We ran DFT-PBE on the (11-20) surface of wurtzite indium arsenide (film thickness 4.4 Å) and found that its electron affinity is 3.50 eV. Experiment gives InAs (phase not stated) an electron affinity of 4.9 eV (vacuum-cleaved surface). When the (10-10) surface of wurtzite magnesium telluride (film thickness 16.0 Å) is calculated with HSE06@PBE, the electron affinity is 3.15 eV. We ran HSE06@PBE on the (11-20) surface of trigonal CaBe₂CS in P3m1 (film thickness 5.1 Å) and found that its electron affinity is 1.77 eV. We ran PBE0@PBE on the (010) surface of orthorhombic Ta₂O₅ (tantalum pentoxide) in Cmmm (film thickness 19.4 Å) and found that its electron affinity is 3.71 eV. Experimentally, Ta2O5 (phase not stated) has an electron affinity of 3.3 eV. We ran PBE+D3(BJ)+SOC on the (10-10) surface of wurtzite aluminum arsenide (film thickness 3.5 Å) and found that its electron affinity is 3.13 eV. In the lab, AlAs (F-43m) shows an electron affinity of 3.5 eV (approximate value). We ran HSE06@PBE on an ultrathin sheet of rhombohedral B₂O₃ (boron oxide) in R-3c (number of layers: 4) and found that its electron affinity is 1.87 eV. We ran PBE+U on the (010) surface of orthorhombic ZrTiO₄ (zirconium titanate) in P2₁2₁2 (film thickness 12.8 Å) and found that its electron affinity is 3.67 eV. When the (11-20) surface of trigonal Cd₂SSe in P3m1 (film thickness 6.4 Å) is calculated with PBE+D3(BJ), the electron affinity is 4.11 eV. We ran DFT-HSE06 on an ultrathin sheet of MoWP₂Br₂ (remark: doubtful) and found that its electron affinity is 2.83 eV. When the (001) surface of rock salt lead selenide (film thickness 9.2 Å) is calculated with r²SCAN+rVV10, the electron affinity is 3.58 eV. In the lab, PbSe (Fm-3m) shows an electron affinity of 4.2 eV. When the (010) surface of Mg2Zn3Te5 in R3m (4.4 Å film) is calculated with HSE06+D3(BJ)-ATM, the electron affinity is 2.67 eV. When the (100) surface of monoclinic Sc₅AlN₆ in C2/m (film thickness 14.2 Å) is calculated with DFT-PBE, the electron affinity is 2.96 eV. When an ultrathin sheet of rhombohedral CdCl₂ (cadmium chloride) in R-3m (number of layers: 3) is calculated with HSE06@PBE, the electron affinity is 3.90 eV. We ran DFT-PBEsol on the (11-20) surface of InAlAsSb in R3m (4.3 Å film) and found that its electron affinity is 3.70 eV. We ran PBE+D3 on the (100) surface of orthorhombic InGaAlSb₃ in Imm2 (film thickness 8.9 Å) and found that its electron affinity is 3.95 eV. When the (110) surface of zinc blende aluminum phosphide in F-43m (film thickness 11.7 Å) is calculated with TPSS, the electron affinity is 4.42 eV. When the (110) surface of Ba2YNbO6 in Fm-3m (12.0 Å film) is calculated with r²SCAN+rVV10, the electron affinity is 2.59 eV. When a film, in (001) orientation, of ZrGeO₄ (zirconium germanate) (roughly 10 Å in thickness, outermost O sites occupied by Se) is calculated with DFT-PBEsol, the electron affinity is 4.55 eV. When a sheet of WMoS4 in C2/m (2 layers) is calculated with DFT (LDA), the electron affinity is 4.43 eV. When the (100) surface of tetragonal HfZrSe₄ in I-4m2 (film thickness 7.9 Å) is calculated with LAK (remark: doubtful: the cell's symmetry or starting geometry may have kept it from a lower structure), the electron affinity is 4.87 eV. We ran DFT-PBE on the (010) surface of orthorhombic GaAl₂PAs₂ in Imm2 (film thickness 18.0 Å) and found that its electron affinity is 4.21 eV. When the (11-20) surface of AlN (aluminum nitride) (film thickness 4.7 Å) is calculated with DFT-PBE, the electron affinity is 3.34 eV. Experimentally, AlN (P63mc) has an electron affinity of 1.9 eV. We ran DFT-PBEsol on the (100) surface of tetragonal LiLaSb₂ in P4/nmm (film thickness 6.5 Å) and found that its electron affinity is 2.86 eV. When the (111) surface of alpha-tin in Fd-3m (11.5 Å layer with hydrogen surface passivation) is calculated with r²SCAN+SOC, the electron affinity is 4.55 eV. We ran DFT-HSE06 on the (10-10) surface of w-boron nitride (film thickness 4.4 Å) and found that its electron affinity is 1.01 eV. In experiments on BN (cubic, F-43m), the electron affinity is -0.3 eV. We ran PBE+D3(BJ) on the (001) surface of Cd2P3I in C2/c (3.7 Å film) and found that its electron affinity is 3.58 eV. When a sheet of ZrSeS is calculated with DFT-PBE, the electron affinity is 5.29 eV. When the (001) surface of baddeleyite (zirconia) (film thickness 10.4 Å) is calculated with HSE06@PBE, the electron affinity is 2.76 eV. Experiment gives ZrO2 (phase not stated) an electron affinity of 2.5 eV. We ran DFT-PBEsol on the (100) surface of tetragonal In₂AlAs₃ in I-4m2 (film thickness 8.4 Å) and found that its electron affinity is 4.04 eV. When the (110) surface of monoclinic gallium oxide (film thickness 6.0 Å) is calculated with DFT-PBEsol (remark: doubtful: the cells may differ in a second way, such as a distortion that only some of them made, so their differences needn't come from the stated change), the electron affinity is 5.06 eV. In experiments on Ga2O3 (C2/m), the electron affinity is 4 eV. When the (11-20) surface of trigonal CdHgSe₂ in P3m1 (film thickness 6.6 Å) is calculated with DFT-PBE, the electron affinity is 4.38 eV. We ran DFT-PBEsol on an ultrathin sheet of VCrBr₃Cl₃ (remark: doubtful) and found that its electron affinity is 5.55 eV.